Computed values

Crystal; Space group; System; measured; Functional; Remark; Result
Ta₄Zn₅; I4/mmm; -; -; PBE; -; "unit-cell parameter a 9.212 Å; c-axis lattice parameter 3.479 Å"
CdZnTe₂; P3m1; Teᵢ[0], 36-atom supercell, referenced to the pure elements; -; PBE; -; E_f 1.56 eV
Zn6S5Se; P3m1; -; -; PBEsol; -; "unit-cell parameter a 3.816 Å; c-axis lattice parameter 18.74 Å"
AlInB₄N₆; Cm; -; -; rSCAN; doubtful: it includes the strain energy of another functional's geometry; ΔH_mix relative to AlB₂N₃ (Cm) and InB₂N₃ (Cm) 22.80 meV per atom
HfTiGe2Si2; F222; (110) surface, 8.6 Å film; -; MACE-MPA-0 (machine-learned potential); -; surface energy γ 1.82 J/m^2
Hf3ZrW2N6; R3; -; -; PBEsol; -; E_form -1.12 eV per atom
Zn₄SeTe₃; R3m; Bi(Te) (site 3 of 3), 1-in-12 replacement; -; PBE; doubtful: the moment doesn't fit the electron count, so bands are partly filled on this k-mesh; "calculated HOMO-LUMO energy gap ΔE_HL 0.000 eV; calculated largest gap near E_F 0.202 eV"
BaPbHfZrO₆; Pmmm; -; -; PBEsol; doubtful: the cell and its end members may not have kept one structure; ΔH_mix relative to BaPbHf₂O₆ (P4/mmm) and BaPbZr₂O₆ (P4/mmm) 0.182 meV per atom
ZnSnN₂; P-6m2; (11-20) slab, 3.7 Å thick film; -; PBE; -; "⟨d_NN⟩ 2.036 Å; extent of the slab's atomic coordinates along the surface normal 2.024 Å; minimum nearest-neighbour distance 1.996 Å"
EuPb₃Te₄; Pm-3m; -; -; revPBE; -; "calculated largest gap near E_F 0.636 eV; calculated HOMO-LUMO energy gap ΔE_HL 0.636 eV"
bcc Ba; -; -; shear modulus 4.9 GPa (bcc), Young's modulus 12.4 GPa (BCC, 298 K), C11 12.6 GPa (single crystal), C12 8 GPa (single crystal), C44 9.5 GPa (single crystal); r2SCAN; -; "D(E) averaged from about 0.4 eV below to about 0.4 eV above E_F 1.413 states/eV per atom; polycrystalline shear modulus in the Voigt-Reuss-Hill approximation 6.06 GPa; VRH Young's modulus 14.70 GPa; C11 12.91 GPa; C12 6.37 GPa; C44 9.14 GPa"
PbSnSSe; R3m; (11-20) slab, 8.4 Å thick film; -; TPSS; doubtful: it includes the strain energy of another functional's geometry; surface energy γ 0.21 J/m^2
Y₂PtZn; P4/mmm; Oᵢ[0], simulation box of 32 atoms; -; PBE; -; max. displacement of host atoms 0.365 Å
PdAl; -; (110) surface slab, thickness ~9 Å, Ti replacing the outermost Al atoms; -; PBEsol; -; D(E) averaged from about 0.2 eV below to about 0.2 eV above E_F 0.745 states/eV per atom
TiOBr; Pmmn; nanosheet, 1L nanosheet; -; r2SCAN+rVV10; -; electron work function 4.83 eV
Cd₂STe; P3m1; +3% biaxial strain in the (0001) plane, indexed on the ordered cell; -; LDA; -; calculated HOMO-LUMO energy gap ΔE_HL 0.016 eV